pristine tantalum (110) substrate, surface Ta atom (bonded to 10 Ta, and to Ga of the adsorbate; level with the adsorbate-free surface's top heavy atom; one of 2 alike) beside reacted GaMe3 (split into CH3Ga (on Ta) and 2 × CH3 (on Ta)), areal coverage of 0.81 per square nanometer / r2SCAN ΔSCF on r2SCAN+rVV10 geometries (remark: its lab check passed, but had no case like this; other products may be lower) / core-level Ta 4f7/2 binding energy (from the Fermi level, calibrated to one measured line): 21.76 eV / core-level Ta 4f7/2 binding-energy shift (relative to the substrate's own line): 0.19 eV / initial-state part of the Ta 4f7/2 shift (relative to the substrate's own line): 0.27 eV / final-state (screening) part of the Ta 4f7/2 shift (relative to the substrate's own line): -0.08 eV
clean, distorted cubic TaN(100) surface, surface Ta atom (bonded to 5 N, and to 2 N of the adsorbate; 0.5 Å below the adsorbate-free surface's top heavy atom) beside intact adsorbed N2, areal coverage of 0.65 per square nanometer / RPBE ΔSCF on r2SCAN+rVV10 geometries (remark: its lab check passed, but had no case like this; the thin slab distorts; the surface is metastable, as it has a lower form; the slab is probably too thin, so it may be 0.4 eV off; its calibration, in a metal, may not carry over) / core-level Ta 4f7/2 binding energy (from the Fermi level, calibrated to one measured line): 23.85 eV